{"formula": "Ga5RhZr3", "sg": "P-62m, hexagonal", "xc": "r²SCAN", "volume [Å³/atom]": 17}
{"formula": "(001)-oriented AlCoRu surface", "sg": "Cmcm, orthorhombic", "case": "8.5 Å slab", "xc": "GGA-PBEsol", "mean distance to the nearest neighbour [Å]": 2.418, "distance between the film's outermost nuclei [Å]": 6.833, "shortest distance between two atoms [Å]": 2.319}
{"formula": "PdGeS2Te", "sg": "C2/m, monoclinic", "xc": "rev-vdW-DF2", "mean electron mass [m_e]": 0.64}
{"formula": "RhPt2Zn", "sg": "I4/mmm", "case": "(100) surface, 7.7 Å film", "xc": "optPBE-vdW", "remark": "doubtful: it includes the strain energy of another functional's geometry", "surface energy [J/m2]": 1.8}
{"formula": "Co2CaSiP", "sg": "I4mm, tetragonal", "xc": "GGA-PBEsol", "density of states within about 0.4 eV of the Fermi level [states/eV per atom]": 0.624}
{"formula": "(100)-oriented Ru2PuSi2 surface", "sg": "I4/mmm, tetragonal", "case": "6.1 Å slab", "xc": "GGA-PBEsol", "work function [eV]": 4.3}
{"formula": "Al2Ga2InP5", "sg": "I-4m2, tetragonal", "case": "Sn on the Ga site, 1/6 substitution", "xc": "r²SCAN", "substitution energy [eV]": 2.0}
{"formula": "(11-20)-oriented PtBaTe surface", "sg": "P63/mmc, hexagonal", "case": "9.2 Å slab", "xc": "r²SCAN", "mean distance to the nearest neighbour [Å]": 2.819, "distance between the film's outermost nuclei [Å]": 8.858, "shortest distance between two atoms [Å]": 2.599}